First-principles data

With DFT (r2SCAN), we obtain for a neutral Pt-on-Ba antisite in Ba2CaPt7B2 (C2/m) (36-atom cell) an electronic density of states near the Fermi level (within about 0.4 eV) of 0.303 states/eV per atom.
With hybrid DFT (HSE06), we obtain for neutral V<sub>W</sub> in AlCr<sub>4</sub>W (F-43m, no. 216) (supercell size: 24 atoms) an electronic density of states near the Fermi level (within about 0.4 eV) of 0.524 states/eV per atom.
Calculations on Cu<sub>Mn</sub> (site 1 of 4) in elemental manganese (Mn) (I-43m, no. 217) (site fraction 1/29) with DFT (r2SCAN) (remark: doubtful) yield an electronic density of states near the Fermi level (within about 0.4 eV) of 0.829 states/eV per atom, a spin polarization near the Fermi level of -3.91 %, a total spin moment per cell of 23 μB and a maximum local spin moment of 3.964 μB.
Calculations on corundum-type dititanium trioxide with optB86b-vdW+U yield an electronic density of states near the Fermi level (within about 0.4 eV) of 0.401 states/eV per atom.